Calculated properties

When NEt3 adsorbed on bare Co(0001) (coverage 1.19 per nm², intact) is calculated with r2SCAN+rVV10, the shortest adsorbate–surface N–Co distance is 2.28 Å, the largest adsorption-induced change in C-N bond length is 0.029 Å and the largest adsorption-induced change in C-H bond length is -0.011 Å.